YVSe4 [I41/a, No. 88]
functional: DFT-HSE06
volume: 24.9 Å³ per atom

Co6HfTaTiSi6 [Fmm2, No. 42]
functional: DFT-HSE06
volume: 12.5 Å³ per atom

MgSbS2I [C2/m, No. 12]
functional: PET-OMAD-S (machine-learned potential)
remark: without LO-TO splitting
highest zone-center phonon frequency: 313 cm⁻¹

Sc3ZrNi2 [P4/mmm], on the lattice of Sc3ZrPd2
functional: WC
density of states within about 0.2 eV of the Fermi level: 1.137 states/eV per atom

ZrRuCoMg [F-43m, No. 216]
functional: DFT-r2SCAN
remark: without LO-TO splitting
highest zone-center phonon frequency: 315 cm⁻¹

Zr3VCN3 [P4/mmm], on the lattice of Zr3HfCN3
functional: DFT-r2SCAN
computed band gap: 0.00 eV

Cr3Rh13 [Amm2, No. 38], under 4 GPa
functional: DFT-PBEsol
remark: doubtful
largest spin moment on one atom: 1.038 μB

InSiS3 [P-31m]
functional: rev-vdW-DF2
volume: 22.0 Å³ per atom